Calculated properties

Ca2Ta2O7 (space group P-1, No. 2), at the lattice parameters of Ca2V2O7
functional: DFT (PBEsol)
remark: without LO-TO splitting
highest Γ-point phonon frequency: 926 cm^-1